Calculated properties

Calculations on Ge at the Σ11 (332)[1-10] symmetric tilt grain boundary in bcc Mo (most stable solute configuration, Γ = 1/0.93 atoms/nm²) with r²SCAN yield a shortest Ge-Mo distance from the solute of 2.53 Å, a Bader charge of the Ge solute of -0.71 e and a Voronoi volume of the Ge solute of 15.7 Å³.